clean (111) surface of platinum, one impact of a neutral 4 eV Xe atom, incident at 45° from the normal, on a line that passes 1.17 Å from Pt at the top and 1.94 Å from Pt at the top, slab at 0 K by r2SCAN molecular dynamics (remark: one trajectory, not a mean) -> greatest depth of the Xe (below the host's highest atom, negative above it) -1.99 Å, closest approach of the projectile to any Pt atom 2.30 Å, greatest recoil energy of any of the slab's Pt atoms 0.68 eV